formula  case  functional  remark  result
amorphous indium gallium zinc oxide with an atomic ratio of In:Ga:Zn = 1:1:2  O atom (bonded to 1 In, 1 Ga and 1 Zn; to 1 In, 1 Ga and 2 Zn without the defect; 3.33 Å from the defect) at interstitial H (charge -1; as H on metal; nearest metals Zn at 1.6 Å, Ga at 1.8 Å, Zn at 2.9 Å, Ga at 3.0 Å and Ga at 3.3 Å)  DFT-r2SCAN  such values missed their lab check; a learned potential made the glass; usually not the lowest form at this charge; includes a lasting rearrangement of the glass  ¹⁷O QCC (C_Q) 4.50 MHz; η_Q 0.03
amorphous In-Zn-O with In:Zn = 5:1  O atom (bonded to 3 In and 1 Zn; 2.32 Å from the defect) at an O vacancy (charge 0; the missing O was bonded to 3 In; nearest metals In at 2.3 Å, In at 2.3 Å, In at 2.4 Å, In at 2.8 Å and In at 3.2 Å)  DFT-r2SCAN  such values missed their lab check; a learned potential made the glass; the sign means little, as η is near 1  ¹⁷O QCC (C_Q) -3.03 MHz; η_Q 0.97
non-crystalline Ga2O3  O atom (bonded to 3 Ga; 2.53 Å from the defect) at an O vacancy holding two H (charge +2; as one H on metal and a hydroxyl; the missing O was bonded to 3 Ga; nearest metals Ga at 1.8 Å, Ga at 1.8 Å, Ga at 2.3 Å, Ga at 2.9 Å and Ga at 3.3 Å)  HSE06 on r²SCAN geometries  such values missed their lab check; a learned potential made the glass  ¹⁷O QCC (C_Q) 5.14 MHz
amorphous indium gallium zinc oxide with an atomic ratio of In:Ga:Zn = 3:2:1  O atom (bonded to 2 In and 2 Zn; 3.79 Å from the defect) at an O vacancy (charge 0; the missing O was bonded to 2 In, 1 Ga and 1 Zn; nearest metals Ga at 1.5 Å, In at 2.1 Å, In at 2.6 Å, Zn at 2.9 Å and Zn at 3.0 Å)  DFT-r2SCAN  such values missed their lab check; a learned potential made the glass  ¹⁷O QCC (C_Q) 2.68 MHz; η_Q 0.43
non-crystalline In2O3  O atom (bonded to 3 In; 1.67 Å from the defect) at interstitial H (charge -1; as a hydroxyl; nearest metals In at 2.5 Å, In at 2.6 Å, In at 2.8 Å, In at 2.8 Å and In at 3.0 Å)  DFT-r2SCAN  such values missed their lab check; a learned potential made the glass; it may ionize in a larger cell; metals trap two of the electrons, and in HSE06 such forms are almost never as stable as charge +1; includes a lasting rearrangement of the glass  ¹⁷O QCC (C_Q) 3.39 MHz; η_Q 0.65
amorphous Ga-Zn-O with Ga:Zn = 1:5  O atom (bonded to 4 Zn; 2.81 Å from the defect) at an O vacancy (charge +2; the missing O was bonded to 5 Zn; nearest metals Zn at 2.3 Å, Zn at 2.3 Å, Zn at 2.4 Å, Zn at 2.6 Å and Zn at 2.7 Å)  HSE06 on r²SCAN geometries  such values missed their lab check; a learned potential made the glass; includes a lasting rearrangement of the glass  ¹⁷O QCC (C_Q) -4.49 MHz
amorphous In-Ga-O with In:Ga = 3:1  O atom (bonded to 2 In and 1 Ga; 2.73 Å from the defect) at an O vacancy (charge +2; the missing O was bonded to 2 In and 1 Ga; nearest metals Ga at 2.3 Å, In at 2.5 Å, In at 2.5 Å, Ga at 2.6 Å and In at 2.9 Å)  HSE06 on r²SCAN geometries  such values missed their lab check; a learned potential made the glass  ¹⁷O QCC (C_Q) 5.65 MHz
amorphous In-Zn-O with In:Zn = 1:3  O atom (bonded to 2 In and 2 Zn; to 3 In and 1 Zn without the defect; 3.28 Å from the defect) at an O vacancy (charge 0; the missing O was bonded to 1 In and 3 Zn; nearest metals Zn at 1.6 Å, Zn at 1.8 Å, Zn at 1.8 Å, In at 2.6 Å and Zn at 3.1 Å)  DFT-r2SCAN  such values missed their lab check; a learned potential made the glass; the sign means little, as η is near 1  ¹⁷O QCC (C_Q) -2.73 MHz; η_Q 0.90